First-principles data

DFT (PBEsol) run on tetragonal Sb2O(SO4)2 in P41212 finished: volumetric mass density = 3.88 g/cm³, energy relative to competing phases = -7 meV per atom
DFT (r2SCAN) run on triclinic AgAlSi3O8 in P-1, (010)-oriented surface finished: surface energy γ = 1.30 J/m2
DFT (r2SCAN) run on tetragonal Nb5Ga2Sb in I4/mcm, (101)-oriented surface finished: surface energy γ = 2.31 J/m2
the study of a defect (r2SCAN+rVV10, against HSE06's band edges) run on orthorhombic PbCN2 in Pnma, V_N defect finished: E_f(defect) at EF = (EV + EC)/2 for the most favorable chemical potentials = 0.92 eV